Simulation summary

We ran RPBE on the exchange of a host Cu atom with a neighboring Cu vacancy in CuAl₂ (copper dialuminide) in I4/mcm, #140 (hop length 4.24 Å, hop vector (-0.5, -0.5, 0) in units of the lattice vectors a, b, c) (remark: not checked against measurements; the jump passes through an intermediate minimum) and found that its migration barrier is 2.00 eV.